crystal; space group; system; method; result
Sn3Ge3Se3STe2; Cm; -; PET-OMat-S (machine-learned potential); volume 27 Å³ per atom
Ta5Pd; P4/mmm; (101) surface, 12.4 Å film; r2SCAN; density of states within about 0.2 eV of the Fermi level 0.851 states/eV per atom